First-principles data

Ru₂CuNi (Pmmm, No. 47), +1.5% biaxial strain in the (001) plane by LDA (VWN) → density of states within about 0.2 eV of the Fermi energy 1.144 states/eV per atom, ⟨vF⟩ 3.387 10⁵ m/s
Al₂InGaSe₆ (R3, No. 146) by MACE-MPA-0 (machine-learned potential) → min. optical phonon freq. at Γ (imag. as negative) 56.22 cm^-1